First-principles data

We ran ωB97X-D3(BJ) on gaseous InHMeCl⁻ (doublet, anion of: chlorohydrido(methyl)indium) and found that its Hirshfeld spin population on the methyl ligand is 0.11 and its Hirshfeld spin population on the Cl atom is 0.05.